Simulation summary

| Compound | Case | Theory | Remark | Result |
|---|---|---|---|---|
| interstitial H near Si3N4-covered polar faces of GaN | 0.9 Å deep in a-Si3N4 from interface 2 with the (000-1) N face of GaN, coordination 1 N (q = +1), 1 Si (q = -1) | TASK | one site in one model; one charge is only metastable; the same calculation in HSE06 missed its lab check | (+1/0) charge transition level above the VBM of GaN 4.59 eV |
| oxygen vacancy (V_O) in the vicinity of the HfO2/GaN(0001) interface | HfO2/GaN interface #1 (Ga-polar, (0001)), 2.5 Å on the amorphous HfO2 side, bonded to 3 Hf | TASK | one site in one model; one charge is only metastable; a lower structure may be missing; the same calculation in HSE06 missed its lab check | (+2/+1) charge transition level above the VBM of GaN 3.57 eV |
| interstitial H near the interface of pseudomorphic Al0.25Ga0.75N on GaN(0001) | 2.5 Å into the Al0.25Ga0.75N from interface 1, the Ga face, (0001), of GaN against Al0.25Ga0.75N, bonded to 1 N at charge +1, bonded to 3 Ga at charge -1 | DFT-HSE06 | one site in one model; a metastable level; this method missed its lab check | (0/-1) charge transition level above the VBM of GaN 1.91 eV; thermodynamic transition level (0/-1), energy below the conduction band edge of GaN 1.30 eV; (0/-1) charge transition level above the VBM of Al0.25Ga0.75N 2.10 eV; thermodynamic transition level (0/-1), energy below the conduction band edge of Al0.25Ga0.75N 1.61 eV |
| an O vacancy near the interface of SiO2 on GaN(1-100) | 4.3 Å into the amorphous SiO2 from interface 2, at a site bonded to 2 Si | DFT-r2SCAN | one site in one model; a metastable level in HSE06; the same calculation in HSE06 missed its lab check | (+1/0) charge transition level above the VBM of GaN 1.41 eV |
| a Ga dangling bond (backed by three N) with added Cl near the interface of Al2SiO5 on GaN(0001) | 0.8 Å into the GaN from interface 1, the Ga face, (0001), of GaN against Al2SiO5 | HISS | one site in one model; a lower structure may be missing; the passivant also bonds to other atoms; includes a wider rearrangement of the stack; the same calculation in HSE06 missed its lab check | (+2/0) charge transition level above the VBM of GaN 1.01 eV |
| Ga vacancy near the interface of Al2O3 on GaN(0001) | 4.2 Å inside GaN from its N-polar (000-1) interface with Al2O3 (interface 2), bonded to 4 N | HISS | one site in one model; the defect moves or rebonds away from this site; includes a wider rearrangement of the stack; not converged with the cell's size; an unsure charge correction; the same calculation in HSE06 missed its lab check | (+4/+3) charge transition level above the VBM of GaN 0.47 eV |
| an N vacancy near the interface of pseudomorphic Al0.5Ga0.5N on GaN(0001) | 1.0 Å into the Al0.5Ga0.5N from interface 1, the Ga face, (0001), of GaN against Al0.5Ga0.5N, at a site bonded to 1 Al + 3 Ga | TASK | one site in one model; a metastable level in HSE06; the same calculation in HSE06 missed its lab check | (+3/+2) charge transition level above the VBM of GaN 0.04 eV |